Bi$_2$S$_4$Sn in R-3m, no. 166 by r²SCAN -> calculated density 5.95 g/cc, E$_{hull}$ (compound itself excluded from the hull) 43 meV per atom, cohesive energy (E$_{coh}$) 3.19 eV/atom
As$_2$Ge$_3$ in R-3m, no. 166 by optB86b-vdW -> calculated density 6.04 g/cc, E$_{hull}$ (compound itself excluded from the hull) 111 meV per atom, total density of states (TDOS) at E$_F$ 0.34 per eV per atom
ordered Ta$_{0.5}$Nb$_{0.5}$C in R-3m, no. 166 by r²SCAN -> calculated density 11.06 g/cc, E$_{hull}$ (compound itself excluded from the hull) 18 meV per atom, cohesive energy (E$_{coh}$) 8.05 eV/atom, total density of states (TDOS) at E$_F$ 0.33 per eV per atom
AgGaSTe in I2$_1$2$_1$2$_1$, no. 24 by r²SCAN -> calculated density 5.45 g/cc, E$_{hull}$ (compound itself excluded from the hull) 36 meV per atom, cohesive energy (E$_{coh}$) 3.18 eV/atom
Mg2AgIn in P4/mmm by r²SCAN -> calculated density 5.51 g/cc, E$_{hull}$ (compound itself excluded from the hull) 10 meV per atom, cohesive energy (E$_{coh}$) 2.34 eV/atom, total density of states (TDOS) at E$_F$ 0.34 per eV per atom
RhTe in R-3m, no. 166 by vdW-DF-cx -> calculated density 8.75 g/cc, E$_{hull}$ (compound itself excluded from the hull) 201 meV per atom, total density of states (TDOS) at E$_F$ 0.98 per eV per atom
LiMo$_4$N$_{16}$Ta$_8$ in P4/mmm, no. 123 by r²SCAN -> calculated density 11.16 g/cc, E$_{hull}$ (compound itself excluded from the hull) 105 meV per atom, cohesive energy (E$_{coh}$) 6.67 eV/atom, total density of states (TDOS) at E$_F$ 0.25 per eV per atom
CsSrBiO3 in P213 by r²SCAN -> calculated density 5.46 g/cc, E$_{hull}$ (compound itself excluded from the hull) 109 meV per atom, cohesive energy (E$_{coh}$) 4.09 eV/atom
InWN2 in P-6m2 by GGA-PBEsol -> calculated density 10.52 g/cc, E$_{hull}$ (compound itself excluded from the hull) 21 meV per atom, total density of states (TDOS) at E$_F$ 0.18 per eV per atom
Al$_3$La$_3$LiSe$_{14}$Y$_3$ in P3, no. 143 by r²SCAN+rVV10 -> calculated density 5.31 g/cc, E$_{hull}$ (compound itself excluded from the hull) 18 meV per atom, cohesive energy (E$_{coh}$) 5.02 eV/atom
RuTa$_4$Te$_4$ in Ibam, no. 72 by vdW-DF3-opt2 -> calculated density 9.34 g/cc, E$_{hull}$ (compound itself excluded from the hull) 65 meV per atom, total density of states (TDOS) at E$_F$ 0.70 per eV per atom
MgGe3Se6 in R3 by r²SCAN+rVV10 -> calculated density 4.99 g/cc, E$_{hull}$ (compound itself excluded from the hull) 51 meV per atom, cohesive energy (E$_{coh}$) 3.50 eV/atom
KP$_2$PdRb in Cmc2$_1$, no. 36 by r²SCAN+rVV10 -> calculated density 4.13 g/cc, E$_{hull}$ (compound itself excluded from the hull) 93 meV per atom, cohesive energy (E$_{coh}$) 3.20 eV/atom
FeMgO$_4$Sc in R3m, no. 160 by r²SCAN+U -> calculated density 3.92 g/cc, E$_{hull}$ (compound itself excluded from the hull) 54 meV per atom
post-perovskite CaO$_3$Pt by r²SCAN -> calculated density 8.23 g/cc, E$_{hull}$ (compound itself excluded from the hull) -16 meV per atom, cohesive energy (E$_{coh}$) 5.05 eV/atom
MgTe in P-6m2, no. 187 by r²SCAN -> calculated density 4.55 g/cc, E$_{hull}$ (compound itself excluded from the hull) 328 meV per atom, total density of states (TDOS) at E$_F$ 0.21 per eV per atom; vs measured: MgTe (wurtzite, P63mc): density 3.85 g/cm³